DFT results

crystal & functional & remark & adsorption energy of the last O atoms [eV] & mean O adsorption energy [eV] \\
\hline
oxygen on Rh(111), after 530 L of O2 at 300 K & r²SCAN (VASP) & - & -1.55 & -1.85 \\
oxygen on Pd_ML/Pt(111) exposed to 300 L O$_2$ at 600 K & the mean of r²SCAN and BEEF-vdW & a saddle wasn't confirmed & -1.26 & -1.25 \\
oxygen on Ta(110), after 1000 L of O2 at 400 K & PET-MAD (a learned potential) & - & -4.82 & -5.60 \\
oxygen adsorbed on Ti(0001) after dosing 172 L O$_2$ at 400 K & r²SCAN (VASP) & - & -4.74 & -5.82 \\
oxygen on Cu(111), after 30 L of O2 at 400 K & r²SCAN (VASP) & - & -1.71 & -1.76 \\
oxygen on Rh_ML/Ru(0001) exposed to 100 L O$_2$ at 600 K & the mean of r²SCAN and BEEF-vdW & a bulk oxide is more stable & -1.01 & -1.63 \\
oxygen adsorbed on Co(0001) after dosing 10 L O$_2$ at 300 K & r²SCAN (VASP) & - & -2.75 & -2.77 \\
oxygen adsorbed on Ru(0001) after dosing 30 L O$_2$ at 400 K & BEEF-vdW (VASP) & - & -1.76 & -2.21 \\